Calculated properties

- Mg3CdSe4 in Pmn2_1, orthorhombic: an optimally tuned hybrid (PBE-based) tuned share of exact exchange at short range 39.5 %, spread of the Wannier function that it's tuned on 2.51 Å²
- CaPtF6 in R-3, rhombohedral: an optimally tuned hybrid (PBE-based) tuned share of exact exchange at short range 41.7 %, spread of the Wannier function that it's tuned on 2.43 Å²
- HfSe3 in P21/m: an optimally tuned hybrid (PBE-based) tuned share of exact exchange at short range 28.7 %, spread of the Wannier function that it's tuned on 2.67 Å²
- KCdGeAs2 in P-1: an optimally tuned hybrid (PBE-based) tuned share of exact exchange at short range 22.8 %, spread of the Wannier function that it's tuned on 4.18 Å²
- Ag4SiO4 in P4_2/n, tetragonal: an optimally tuned hybrid (PBE-based) tuned share of exact exchange at short range 34.7 %, spread of the Wannier function that it's tuned on 0.99 Å²
- CdIn2Br4 in Pbam, orthorhombic: an optimally tuned hybrid (PBE-based) tuned share of exact exchange at short range 47.7 %, spread of the Wannier function that it's tuned on 2.48 Å²
- NaBiO2 in C2/c, monoclinic: an optimally tuned hybrid (PBE-based) tuned share of exact exchange at short range 21.1 %, spread of the Wannier function that it's tuned on 1.07 Å²
- scheelite-type KTcO4 in I41/a: an optimally tuned hybrid (PBE-based) tuned share of exact exchange at short range 25.9 %, spread of the Wannier function that it's tuned on 2.93 Å²
- pyrochlore Y2Zr2O7: an optimally tuned hybrid (PBE-based) tuned share of exact exchange at short range 26.0 %, spread of the Wannier function that it's tuned on 1.16 Å²
- La3SbS6 in Cmc2_1, orthorhombic: an optimally tuned hybrid (PBE-based) tuned share of exact exchange at short range 24.6 %, spread of the Wannier function that it's tuned on 2.57 Å²
- Cu2ZnSiS4 in Pmn21: an optimally tuned hybrid (PBE-based) tuned share of exact exchange at short range 25.4 %, spread of the Wannier function that it's tuned on 3.82 Å²
- Ba3In2O6 in I4/mmm, tetragonal: an optimally tuned hybrid (PBE-based) tuned share of exact exchange at short range 22.7 %, spread of the Wannier function that it's tuned on 1.44 Å²